Simulation summary

* N2OSi2 [Cmc21], nitrogen-site vacancy, charge -2, spin 1/2, about C1 symmetry, nucleus: N with 3 Si at 1.70 to 1.80 Å, 3.88 Å from the atom with the most spin: PBEsol on HSE06 geometries a_iso(¹⁴N) 27.4 MHz, ¹⁴N anisotropic hyperfine constant b (A∥ = a + 2b) 1.44 MHz, ¹⁴N nuclear quadrupole coupling constant -2.06 MHz, integrated spin magnetization in the atom's Voronoi volume 0.046 electrons
* AlN(10-10) fully covered with Al–NH2 and N–H groups (one adsorbate per top-layer Al or N), band of the C-H stretch of CH3 bonded to N (mixed with the antisymmetric C-H stretch of CH3 bonded to N; the 2nd highest in wavenumber of 3 such; one mode per cell) at the reacting site after the step N-H* + Hf(NMe2)4 → N-Hf(NMe2)3* + HNMe2, 0.9 nm² cell: PBEsol (remark: the product may have lower forms) mean bond distance of the stretching bonds 1.113 Å
* two-atom system of uncharged Se and Pd in free space, lowest electronic state found, relative to the separate atoms: scalar-relativistic LDA (remark: not checked against measurements) interaction energy at a separation of 0.3 Å 9578.6 eV, interaction energy at a separation of 0.4 Å 4512.4 eV, interaction energy at a separation of 0.45 Å 3224.9 eV, interaction energy at a separation of 0.5 Å 2290.8 eV, interaction energy at a separation of 0.6 Å 1240.3 eV, interaction energy at a separation of 0.7 Å 730.5 eV
* SiO2 on strain-free, (001)-oriented Si0.75Ge0.25, Si atom (bonded to 4 O at 1.59 to 1.61 Å; 6.1 Å into the amorphous SiO2 from the interface) in a stack: PBEsol ΔSCF on HSE06 geometries (remark: atoms' shifts narrowly missed their lab check; one small model of the interface; the alloy is an ordered stand-in; the frozen core made Si's shifts 12% too large in test molecules; includes this model's interface dipole) ΔBE(Si 2p) vs. the Si0.75Ge0.25 interior mean 3.85 eV, initial-state ΔBE(Si 2p) vs. mean line in the Si0.75Ge0.25 interior 1.33 eV, ΔBE(Si 2p) from final-state screening (vs. Si0.75Ge0.25 interior average) 2.52 eV
* gaseous ZnEtI, name: ethyliodozinc: ωB97M-V//ωB97X-D3(BJ) Zn 4s character of the excess-electron orbital in the relaxed anion 45 %, C 2p character of the excess-electron orbital in the relaxed anion 14 %, I 5p character of the excess-electron orbital in the relaxed anion 10 %, C 2s character of the excess-electron orbital in the relaxed anion 5 %, contribution from outside the free atoms' occupied shells to the extra electron's orbital in the optimised anion 24 %, rms radius of the anion orbital holding the extra electron after geometry relaxation 2.4 Å
* an isolated pair of neutral Fe and Cd atoms, lowest electronic state found, spin-unrestricted: scalar-relativistic MP2 (remark: unlike r2SCAN's) number of unpaired electrons (n_α − n_β) at r = 1.2 Å 0.00, number of unpaired electrons (n_α − n_β) at r = 1.5 Å 2
* pristine Pt(111) surface, reaction Ru(dmbd)(CO)3 → Ru(dmbd)(CO)2* + CO* (dissociative adsorption; dmbd = 2,3-dimethylbutadiene), 1.07 nm² cell: RPBE//r2SCAN+rVV10 (remark: r2SCAN+rVV10 missed its lab check on barriers; its electronic state is in doubt) activation barrier from the adsorbed state 0.11 eV, relative energy of the transition state (zero = separated reactants) 0.05 eV, reverse barrier 0.64 eV
* the intermediate in the aqueous cleavage of the Si-Si bond of SiH-Si at a corner of a ten-atom cage cut from silicon and capped with H, as on a (111) face (a cluster model of silicon) by HF, 3 further explicit waters, etchant at 1 mol/L, associative path; at this point: adduct: ωB97M-V/SMD//B3LYP-D4 (remark: a structure keeps a stray imaginary mode) bond order (Wiberg) of the Si–Si linkage to the departing fragment 0.96, q_IAO(central Si) 0.35 e, net atomic charge of the leaving Si from IAO population analysis 0.21 e, Si-F Wiberg bond order (new bond) 0.24